Computed values

Calculations on Cl substituting for N (site 4 of 4) in TaNb6C3N4 (Cm) (1 in 12) with DFT-r2SCAN yield an a-axis lattice constant of 7.774 angstrom, a length of lattice vector b of 3.014 angstrom, a cell parameter along the c axis of 13.57 angstrom, a mean distance between the dopant and its 6 nearest neighbours of 2.403 angstrom and a relative change in volume per atom of 1.988 %.

With DFT-r2SCAN, we obtain for a substitutional zinc impurity at the boron site in tetragonal Al2BAs3 (I-4m2) (1 in 5) an a-axis lattice constant of 3.834 angstrom, a cell parameter along the c axis of 16.50 angstrom, a mean distance between the dopant and its 4 nearest neighbours of 2.509 angstrom and a relative change in volume per atom of 2.610 %.

With DFT-HSE06, we obtain for full-Heusler CsK2Sb an a-axis lattice constant of 8.685 angstrom, a calculated density of 3.375 g cm⁻³, a mean NN distance of 3.761 angstrom and a closest atom–atom distance of 3.761 angstrom. Measurements on it find a = 8.61 Å (DO3 type, cubic).

With DFT-HSE06, we obtain for O4RhTa (P2/c, #13) an a-axis lattice constant of 4.556 angstrom, a length of lattice vector b of 5.655 angstrom, a cell parameter along the c axis of 5.098 angstrom, a calculated density of 8.797 g cm⁻³, a mean NN distance of 1.952 angstrom and a β angle of the conventional unit cell of 90.32 °.